DFT results

electron-attachment-induced fragmentation of vapor-phase WOF into WF⁻ and neutral O
functional: PBE0-D3(BJ)//ωB97X-D3(BJ)
remark: not checked against measurements
0 K thermochemical limit for the reaction: 6.50 eV

a-SiCN:H (39 at.% H, Si₃₆N₂₂C₂₈H₅₄), reaction Si-CH3 + HCl → Si-Cl + CH4 of one molecule with one Si-CH3 bond, search over bonds of this kind, lowest result
functional: r²SCAN+rVV10
remark: this method missed its lab check on reaction energies; the glass is a bond-switching model
E_products − E_reactants (free molecule and empty glass as reactants, byproduct removed to the gas phase): -1.34 eV

6.25% Si-substituted monoclinic ZrO₂, P21/c, with dopant layers occupying successive neighbouring cation planes perpendicular to c of the polar phase, supercell of Zr₃₀Si₂O₆₄, σ_ij = 0 for all components
functional: r²SCAN+rVV10
remark: the monoclinic phase is strongly distorted
mean Born dynamical charge of Si: 3.86 e
mean Born dynamical charge of Zr: 5.26 e
mean Born dynamical charge of O: -2.58 e

H_i point defect near the interface of a-Al₂O₃ on a-InGaZnO₄, depth of 0.4 Å in amorphous InGaZnO₄ from interface 2, 1 O neighbor(s) in charge state +1, 1 In neighbor(s) in charge state -1
functional: HSE06
remark: one site in one model; one charge is only metastable; the glass itself may hold the carrier; its depth differs with its charge; this method missed its lab check
thermodynamic charge-state transition energy (+1/-1) measured from the valence band top of amorphous InGaZnO₄: 3.54 eV
E_c − E(+1/-1), amorphous InGaZnO₄: -0.92 eV
thermodynamic charge-state transition energy (+1/-1) measured from the valence band top of amorphous Al₂O₃: 3.41 eV
E_c − E(+1/-1), amorphous Al₂O₃: 2.02 eV

the reaction Al(CH3)2Br* → Al(CH3)Br* + CH3* on Mo(111)
functional: harmonic transition-state theory on optB88-vdW//rev-vdW-DF2
remark: the same calculation in rev-vdW-DF2 missed its lab check on barriers
log10 of the rate constant of the forward reaction in s⁻¹ at 200 °C: 7.1
log10 of the rate constant of the forward reaction in s⁻¹ at 300 °C: 8.0
log10 of the rate constant of the forward reaction in s⁻¹ at 400 °C: 8.7
log10 k_b (s⁻¹ per site, unit coverages) at 300 °C: 8.4
log10 of the reactive uptake coefficient per gas-surface collision at T = 300 °C: 0.0

Y-doped wurtzite Al₀.₆₇Sc₀.₃₃N with Y on 8.33% of cation sites, (0001) epitaxial film, biaxial strain of -2%, alloy modelled by one Al₂₈Sc₁₆Y₄N₄₈ SQS, spatially uniform P reversal passing through hexagonal BN-like layers
functional: HSE06 on r²SCAN+rVV10 geometries
remark: not checked against measurements
activation barrier for ferroelectric switching: 354.6 meV per formula unit

clean Ru(0001) surface, Ru atom (in C8H8O2Ru; bonded to 6 C, and to 2 Ru of the surface) of reacted tricarbonyl(1,3-cyclohexadiene)ruthenium (split into C8H8O2Ru (on Ru) and CO (on Ru)), coverage = 0.99/nm2
functional: r²SCAN on r²SCAN+rVV10 geometries
remark: other products may be lower
ground-state QTAIM charge of Ru: 0.52 e
net Bader charge of the core-ionized ruthenium atom, core-hole charge included: 0.15 e
gain in QTAIM electron population of the adsorbate due to the core hole (exaggerates the charge transfer): 1.00

cubic Y2O3 (Ia-3), Si on O's site
functional: HSE06
remark: this charge state isn't settled
Si–O nearest-neighbour bond length for charge +6: 1.62 Å
Si off-site displacement, q = +6: 2.36 Å
Si–O nearest-neighbour bond length for charge +5: 1.62 Å
Si off-site displacement, q = +5: 2.41 Å
Si–O nearest-neighbour bond length for charge +4: 1.68 Å
Si off-site displacement, q = +4: 2.35 Å

Si(100)-(2×1), with one Cl on each dimer atom, inhibitor layer of butanethiol (bound by BuSH + Cl* → C4H9S* + HCl), 1.18 nm² cell
functional: rev-vdW-DF2//r²SCAN+rVV10
remark: r2SCAN+rVV10 missed its lab check on layers' densities and losses; this layer may not form
reaction energy per molecule for raising the grafting density from 5.1 to 5.9 nm⁻²: 0.50 eV

crystalline SiO₂ in the α-cristobalite form, (101) face, with 4.9 F atoms/nm², ligand transfer F* + Al(CH3)3 → CH3* + AlF(CH3)2, which hands CH3 to a top Si atom (originally bonded to 3 O and 1 F), 1.63 nm² surface cell
functional: transition-state theory on r²SCAN+rVV10
remark: this method missed its lab check on barriers; a higher saddle may lie on the way
log10 of the gas-surface reaction rate per open site in s⁻¹ at 1 Torr and 150 °C, gas phase as the initial state: -2.7
log10 of the gas-surface reaction rate per open site in s⁻¹ at 1 Torr and 250 °C, gas phase as the initial state: -2.2
log10 of the gas-surface reaction rate per open site in s⁻¹ at 1 Torr and 350 °C, gas phase as the initial state: -1.9
base-10 logarithm of the forward rate constant in s⁻¹ at 150 °C, with the adsorbed state as the initial state: 4.0
base-10 logarithm of the forward rate constant in s⁻¹ at 250 °C, with the adsorbed state as the initial state: 5.4
base-10 logarithm of the forward rate constant in s⁻¹ at 350 °C, with the adsorbed state as the initial state: 6.3

C₂H₄ on Ir(111) with one fcc-hollow O per four surface Ir atoms in a (2×2) arrangement, coverage 0.98 × 10¹⁴ cm⁻², molecular state
functional: r²SCAN+rVV10
shortest bond from adsorbate C to surface Ir: 2.19 Å
largest change in carbon-carbon bond length on adsorption: 0.075 Å
largest C-H bond length change, adsorbed minus free molecule: -0.001 Å

porous organosilicate glass (SiCOH) with a CH3:Si ratio of 2:3 (Si₂₇C₁₈O₄₅H₅₄ model), one N2 molecule, deepest energy well in a single cell, centered 3.17 Å from the closest atom of the undisturbed matrix, with a closest contact of 2.91 Å between N and H
functional: rev-vdW-DF2 on r²SCAN+rVV10 geometries
remark: not checked against measurements; the glass is a bond-switching model
ΔE_sol (free gas → dissolved state, negative if exothermic): -0.24 eV

gas-phase reaction AlH2(CH2CHCH2) → AlH + CH3CHCH2
functional: CCSD(T)//PBE0-D3(BJ)
remark: the same calculation in ωB97M-V missed its lab check
Δ_rH(298 K): 122.6 kJ/mol

Hf₀.₇₅Zr₀.₂₅O₂ (polar orthorhombic Pca2₁) doped with Sr on 3.12% of the cation sublattice and charge-balanced by vacancies on 1.56% of O sites, cell and ions relaxed to zero stress, single Hf₂₃Zr₈SrO₆₃ SQS cell, single-domain state, 1 along the long axis, 3 along P measured from the fluorite phase
functional: r2SCAN
remark: not checked against measurements
elastic modulus C11: 361 GPa
elastic modulus C22: 383 GPa
elastic modulus C33: 382 GPa
elastic modulus C23: 124 GPa
elastic modulus C13: 107 GPa
elastic modulus C12: 138 GPa

zinc monoselenide (ZnSe) (F4̄3m), substitutional I on the Se site at the (111) intrinsic stacking fault, charge state +1
functional: HSE06 on r²SCAN geometries
remark: not checked against measurements
dopant segregation energy at the site closest to the fault plane, taken from the side of the polar fault with the lower dopant energy, negative values meaning segregation is favored: -0.006 eV
dopant segregation energy at the most favorable site near the fault, taken from the side of the polar fault with the lower dopant energy, negative values meaning segregation is favored: -0.012 eV

h-BN-like Al₀.₆₇Sc₀.₃₃N with 16.7% B substitution on the cation sublattice, layers constrained to be planar, in-plane lattice fixed to that of wurtzite (0001) at 0% biaxial strain, one Al₂₄Sc₁₆B₈N₄₈ special quasirandom structure
functional: LDA
remark: not checked against measurements
a-axis lattice parameter: 3.199 Å
c: 4.614 Å

gas-phase reaction As(NEt2)3 → AsH(NEt2)2 + EtN=CHMe
functional: transition-state theory on PBE0-D3(BJ)
remark: not checked against measurements
log10 of the high-pressure-limit rate constant in s⁻¹ at 200 °C: -19.9
log10 of the high-pressure-limit rate constant in s⁻¹ at 300 °C: -14.0
log10 of the high-pressure-limit rate constant in s⁻¹ at 400 °C: -9.9

SrHfO₃ perovskite, film orientation: (001), biaxial strain: -3%, SG: I4/mcm, axes: pseudocubic, a ≤ b
functional: LDA
remark: the same calculation in PBEsol on the r2SCAN+rVV10 structure missed its lab check; its symmetry isn't settled
high-frequency dielectric constant along a: 4.46
high-frequency relative permittivity ε_∞ in the b direction: 4.46
electronic (ion-clamped) permittivity along c: 4.60

SrZrO₃ perovskite, (001) epilayer, +1% equibiaxial strain, Pnma, pseudocubic axes chosen so that a ≤ b
functional: PBEsol
remark: not checked against measurements
cell length a: 4.130 Å
lattice parameter b: 4.130 Å
lattice constant c: 4.058 Å
cell volume per formula unit: 69.23 Å³
mean angle subtended at a shared anion by adjacent octahedral cations: 155.5 °

ruthenium monoaluminide (RuAl) (Pm3̄m), N in an interstitial position (Nᵢ), 1 bar N₂ atmosphere, in the absence of compound formation
functional: PBEsol on rescaled r²SCAN geometries
remark: not checked against measurements
base-10 logarithm of the solid solubility of nitrogen at 100 °C in atoms per matrix atom: -9.8
base-10 logarithm of the solid solubility of nitrogen at 400 °C in atoms per matrix atom: -7.4
base-10 logarithm of the solid solubility of nitrogen at 800 °C in atoms per matrix atom: -6.2

amorphous Ga-Zn-O with Ga:Zn = 5:1, Ga atom (with a share of the trapped electrons; neighbours O at 1.83, 1.88 and 1.98 Å; nearest metal Ga at 2.44 Å; 1.7 Å from the defect) at an O vacancy holding one H (charge -1; as H on metal; the missing O was bonded to 3 Ga; nearest metals Ga at 1.5 Å, Ga at 1.7 Å, Ga at 1.9 Å, Ga at 3.3 Å and Ga at 3.5 Å)
functional: r2SCAN
remark: such values missed their lab check; a learned potential made the glass; metals trap two of the electrons, and in HSE06 such forms are almost never as stable as charge +1
C_Q(⁷¹Ga): 27.2 MHz
quadrupole asymmetry parameter η: 0.58

C₃Lu₂Mo₂ (C2/m), r²SCAN geometry, b < c < a setting
functional: r²SCAN + Boltzmann transport with a constant mean free path
remark: this method missed its lab check; the mean Hall coefficient's sign depends on the scattering that is assumed; the bands' parts of the mean Hall coefficient nearly cancel, so unequal scattering could change even its sign; so anisotropic that a polycrystal's value can lie far from the mean
directional mean of the ordinary Hall coefficient for ω_cτ ≪ 1 at 295 K (R_H < 0 for electrons): 1.46 ×10⁻¹⁰ m³/C

the aqueous cleavage of the Si-C bond of SiF3-CH3 (a cluster model of a low-k organosilicate) by HF2⁻, 2 further explicit waters, etchant at 1 mol/L, associative path
functional: ωB97M-V/SMD//B3LYP-D4
remark: this method missed its lab check; in ωB97M-V/SMD it lies below a neighboring minimum, so is no barrier from that side
Gibbs free energy of TS2 (Si–F bond formation with H transfer) relative to the separated reactants at 25 °C: 37.4 kJ/mol

diamond (carbon), defect pair of a substitutional N atom and the vacancy (N_C–v_C), charge -2, spin 1/2, about Cs symmetry, nucleus: C with 4 C at 1.51 to 1.56 Å, 1.51 Å from the atom with the most spin, mean of 2 alike
functional: PBEsol on HSE06 geometries
¹³C isotropic hyperfine parameter a_iso: -6.51 MHz
anisotropic ¹³C HFC A_aniso (A∥ = A_iso + 2A_aniso): 1.59 MHz
∫(ρ↑ − ρ↓) dV over the atom's Voronoi cell: 0.010 electrons

interfacial Co at coincident Cu(111)/3C-SiC(1̄1̄1̄) (C-terminated), solute coverage 1 atom per 0.72 nm², 13:9 coincidence cell, 13.9° rotation, SiC strained -1.4% and -1.4%
functional: r2SCAN
remark: not checked against measurements; an idealized interface, with no sites tried inside the SiC
ΔE_seg for the most stable segregation site, bulk Cu substitutional reference (negative = attractive): -0.21 eV

gas-phase dissociation of the loosely bound Mo(CO)₅(N₂)⁻ complex into Mo(CO)₅⁻ and N₂
functional: ωB97M-V//ωB97X-D3(BJ)
remark: not checked against measurements
D(0 K): 0.04 eV

the second transition state in the aqueous cleavage of the Si-H bond of Si(SiH3)(SnH3)(OH)-H (a cluster model of SiGeSn) by OH⁻, 3 further explicit waters, etchant at 1 mol/L, associative path; at this point: Si-H breaks
functional: ωB97M-V/SMD//B3LYP-D4
IAO-derived charge of the silicon center: 1.02 e
partial charge on the leaving hydrogen from intrinsic atomic orbital analysis: -0.64 e

zinc-blende CdS (F-43m), W on Cd's site
functional: HSE06
remark: a further charge may be stable
lowest stable net charge: 0.00 e

a-InGaZnO (In:Ga:Zn = 2:2:1), O atom (bonded to 2 In and 1 Ga; 3.99 Å from the defect) at interstitial H (charge +1; as a hydroxyl; nearest metals Zn at 2.3 Å, In at 2.5 Å, Zn at 2.6 Å, In at 2.6 Å and In at 2.8 Å)
functional: r2SCAN
remark: such values missed their lab check; a learned potential made the glass
¹⁷O C_Q: 5.03 MHz
quadrupole asymmetry parameter η: 0.59

gas-phase dissociative ionization e⁻ + Mo(OEt) → Mo⁺ + OEt + 2 e⁻
functional: r²SCAN-D4//ωB97X-D3(BJ)
remark: not checked against measurements; a structure keeps a stray imaginary mode
0 K thermochemical limit for the reaction: 10.38 eV

clean Co(0001) surface, reaction Ru(tmm)(CO)3 → Ru(tmm)(CO)2* + CO* (Ru(tmm)(CO)3 = tricarbonyl(trimethylenemethane)ruthenium), 0.84 nm² supercell
functional: r²SCAN+rVV10
Ru–C separation at the saddle point for the bond that breaks: 2.50 Å
lower limit of the transition-state imaginary frequency: 218 1/cm

Ti(HI)(NH)I₃ adsorbed on the N/Ti-terminated TiN(100) surface
functional: rev-vdW-DF2
remark: this method missed its lab check
formation energy referenced to solid Ti and gas-phase HI, NH₃ and H₂: -7.57 eV